DFT results

PBEsol+U+V (U and V by linear response) run on Pb2FeTaO6 [#38], element: Fe finished: PBEsol+U+V band gap = 2.77 eV
r2SCAN run on BaAu2As2 [#139] finished: average volume per atom = 23.5 A^3/atom